MACE-MPA-0 (machine-learned potential) run on Hf6MnAs2 (P-62m) finished: elastic constant C44 = 91.77 GPa, Poisson's ratio (Hill average) = 0.316, longitudinal speed of sound in a polycrystal = 4.215 km/s, transverse speed of sound in a polycrystal = 2.187 km/s, elastic Debye temperature = 273.8 K
MACE-MPA-0 (machine-learned potential) run on HfNbCSn (P-3m1) finished: elastic constant C44 = 95.85 GPa, Poisson's ratio (Hill average) = 0.272, longitudinal speed of sound in a polycrystal = 5.440 km/s, transverse speed of sound in a polycrystal = 3.047 km/s, elastic Debye temperature = 394.5 K
SevenNet-0 (machine-learned potential) run on ScGeTaO6 (P4_2nm) finished: elastic constant C44 = 88.49 GPa, Poisson's ratio (Hill average) = 0.288, longitudinal speed of sound in a polycrystal = 7.066 km/s, transverse speed of sound in a polycrystal = 3.853 km/s, elastic Debye temperature = 569.6 K
PET-OMat-S (machine-learned potential) run on Ta2WCo9 (P-3m1) finished: elastic constant C44 = 112.0 GPa, Poisson's ratio (Hill average) = 0.267, longitudinal speed of sound in a polycrystal = 5.646 km/s, transverse speed of sound in a polycrystal = 3.185 km/s, elastic Debye temperature = 462.3 K